First-principles data

DFT-r2SCAN predicts that aluminum hafnium zirconium oxide glass (Hf/(Al+Hf+Zr) = 0.15, Zr/(Al+Hf+Zr) = 0.08) (remark: a learned potential made the glass) has a static dielectric constant of 11.657. DFT-r2SCAN gives tantalum silicon aluminum lanthanum oxide glass (Si/(Ta+Si+Al+La) = 0.3, Al/(Ta+Si+Al+La) = 0.08, La/(Ta+Si+Al+La) = 0.08) (remark: a learned potential made the glass) a static dielectric constant of 11.806. DFT-r2SCAN gives amorphous Zr62Nb38 oxide (remark: a learned potential made the glass) a static dielectric constant of 21.974. DFT-r2SCAN gives lanthanum titanium oxide glass (Ti/(La+Ti) = 0.07) (remark: a learned potential made the glass) a static dielectric constant of 24.648. DFT-r2SCAN gives tantalum silicon oxide glass (Si/(Ta+Si) = 0.06) (remark: a learned potential made the glass) a static dielectric constant of 16.709. DFT-r2SCAN gives Ge–Se glass (31 at.% Ge and 69 at.% Se) (remark: a learned potential made the glass) a static dielectric constant of 8.205. DFT-r2SCAN predicts that zirconium niobium zinc oxide glass (Nb/(Zr+Nb+Zn) = 0.31, Zn/(Zr+Nb+Zn) = 0.07) (remark: a learned potential made the glass) has a static dielectric constant of 25.004. DFT-r2SCAN predicts that amorphous Sn58Al21In21 oxide (remark: a learned potential made the glass) has a static dielectric constant of 13.181. DFT-r2SCAN predicts that In–Ge–As–Se glass (16 at.% In, 19 at.% Ge, 5 at.% As and 60 at.% Se) (remark: a learned potential made the glass) has a static dielectric constant of 13.979. DFT-r2SCAN gives titanium zirconium oxide glass (Ti0.55Zr0.45O2) (remark: a learned potential made the glass) a static dielectric constant of 25.417. DFT-r2SCAN gives Ge–Te–Se glass (33 at.% Ge, 10 at.% Te and 57 at.% Se) (remark: a learned potential made the glass) a static dielectric constant of 10.007. DFT-r2SCAN predicts that amorphous Ge33S47Se20 (remark: a learned potential made the glass) has a static dielectric constant of 6.338.